Computed values

When a (1 1 0)-oriented surface of La3Pd2Au3 in Cmcm (7.7 Å thick film) is calculated with r²SCAN, the surface energy per unit area is 1.1 J/m2.
When a (1 1 0)-oriented surface of PtAgO2 in C2/m (8.8 Å thick film) is calculated with GGA-PBEsol, the surface energy per unit area is 1.7 J/m2.
We ran HSE on a (1 0 0)-oriented surface of TaNb6Mo2 in C2/m (9.7 Å thick film) (remark: doubtful: it includes the strain energy of another functional's geometry) and found that its surface energy per unit area is 3.0 J/m2.
We ran GAM on the (100) surface of Sr4PbS5 in I4/mmm (8.4 Å film) and found that its surface energy per unit area is 0.7 J/m2.